First-principles data

Crystal  Symmetry  Theory  Result
VTl$_{2}$Se$_{2}$F  P2$_{1}$/m  r2SCAN shifted to the HSE06 gap  refractive index along the b axis at 589 nm 2.59; refractive index at 589 nm nearly normal to the bc plane 2.83; refractive index n for 589 nm light polarised at 8° to the c axis 3.03
ZnCuSr  P$\bar{6}$m2  DFT (r2SCAN)  color coordinate L* 85; colour parameter a* -1; CIELAB b* (+ yellow, − blue) 1; C* value in CIELAB color space 2